K2HgZnBr6 (space group R3) | r2SCAN+rVV10 | n(K 3p) per atom summed over filled states 6.0 | occupied K 3p band center relative to the valence band maximum -11.87 eV | n(Hg 5d) per atom summed over filled states 10 | occupied Hg 5d band center relative to the valence band maximum -5.47 eV | n(Zn 3d) per atom summed over filled states 10 | occupied Zn 3d band center relative to the valence band maximum -5.54 eV
Ni$_3$Zn$_2$As (space group R-3m) | DFT-r2SCAN | n(As 4p) per atom summed over filled states 4.0 | barycentre of the filled part of the As 4p band referenced to the Fermi energy -5.74 eV
AgCrHfS$_4$ (space group P2/m) | DFT-r2SCAN | n(Ag 4d) per atom summed over filled states 9.8 | occupied Ag 4d band center relative to the valence band maximum -3.34 eV | n(Cr 3d) per atom summed over filled states 4.7 | occupied Cr 3d band center relative to the valence band maximum -2.32 eV | n(Hf 5d) per atom summed over filled states 2.6 | n(S 3p) per atom summed over filled states 4.7
AcPdSi3 (space group I4mm) | DFT-r2SCAN | n(Si 3p) per atom summed over filled states 2.7 | barycentre of the filled part of the Si 3p band referenced to the Fermi energy -3.85 eV
Na$_2$Pb$_2$(CO$_3$)$_3$ (space group Amm2) | DFT-r2SCAN | n(O 2p) per atom summed over filled states 4.8 | occupied O 2p band center relative to the valence band maximum -3.41 eV
Ni(BF$_4$)$_2$ (space group C2/c) | r2SCAN+U+rVV10 | n(Ni 3d) per atom summed over filled states 8.1 | occupied Ni 3d band center relative to the valence band maximum -1.40 eV | n(B 2p) per atom summed over filled states 0.8 | occupied B 2p band center relative to the valence band maximum -4.96 eV | n(F 2p) per atom summed over filled states 5.5 | occupied F 2p band center relative to the valence band maximum -2.77 eV
BaSrAuBi (space group F-43m) | r2SCAN+rVV10 | n(Bi 6p) per atom summed over filled states 4.8 | occupied Bi 6p band center relative to the valence band maximum -1.36 eV
Y$_4$PtAuSe$_2$ (space group P2/m) | r2SCAN+rVV10 | n(Se 4p) per atom summed over filled states 4.7 | barycentre of the filled part of the Se 4p band referenced to the Fermi energy -4.25 eV
CsV$_4$Se$_8$O$_{24}$Cl (space group I4) | r2SCAN+U | n(Cs 5p) per atom summed over filled states 6.0 | occupied Cs 5p band center relative to the valence band maximum -7.35 eV | n(V 3d) per atom summed over filled states 3.0 | occupied V 3d band center relative to the valence band maximum -3.17 eV | n(Se 4p) per atom summed over filled states 2.0 | occupied Se 4p band center relative to the valence band maximum -5.82 eV
In$_2$Ga$_4$Sn$_3$ (space group C2/m) | DFT-r2SCAN | n(In 5s) per atom summed over filled states 1.3 | barycentre of the filled part of the In 5s band referenced to the Fermi energy -4.75 eV | n(In 5p) per atom summed over filled states 1.7 | barycentre of the filled part of the In 5p band referenced to the Fermi energy -3.77 eV | n(Ga 4s) per atom summed over filled states 1.2 | barycentre of the filled part of the Ga 4s band referenced to the Fermi energy -5.89 eV
Rh2Au2Zn3 (space group R-3m) | DFT-r2SCAN | n(Rh 4d) per atom summed over filled states 8.8 | barycentre of the filled part of the Rh 4d band referenced to the Fermi energy -1.93 eV | n(Au 5d) per atom summed over filled states 9.7 | barycentre of the filled part of the Au 5d band referenced to the Fermi energy -4.64 eV | n(Zn 3d) per atom summed over filled states 10 | barycentre of the filled part of the Zn 3d band referenced to the Fermi energy -7.22 eV
Ca$_3$Cu$_3$(PO$_4$)$_4$ (space group P2$_1$/c) | r2SCAN+U | n(Cu 3d) per atom summed over filled states 9.2 | occupied Cu 3d band center relative to the valence band maximum -3.32 eV | n(P 3p) per atom summed over filled states 1.0 | occupied P 3p band center relative to the valence band maximum -5.11 eV | n(O 2p) per atom summed over filled states 5.1 | occupied O 2p band center relative to the valence band maximum -2.96 eV